Simulation summary

compound & space group & system & theory & remark & computed smallest direct gap [eV] \\
\hline
Zr$_{2}$Te$_{3}$SeCl$_{4}$ & Cm & strained +3% in shear between [100] and [010] & DFT (PBEsol) & doubtful: it relaxed to a cell whose proportions differ from the given one's by over 8% & 0.511 \\
In$_{5}$AlN$_{6}$ & P3m1 & - & HSE06 hybrid DFT & - & 1.072 \\
Al$_{3}$AsSb$_{2}$ & P$\bar{4}$m2 & using the Ga$_{3}$AsSb$_{2}$ cell parameters & r2SCANh & - & 1.586 \\
KLaSnF$_{6}$ & P3 & - & DFT (PBEsol) & - & 3.950 \\
CsRbMg2As2 & P4mm & - & r2SCAN meta-GGA & - & 1.689 \\
Mg2PbGeAs4 & I-4 & - & M06-2X & - & 2.935 \\
GeSi$_{2}$ & I4$_{1}$/amd & (001) biaxial strain, ε = +0.8% & HSEsol & - & 0.858 \\
Cd3BeSeTe3 & R3m & - & r2SCAN meta-GGA & - & 0.944 \\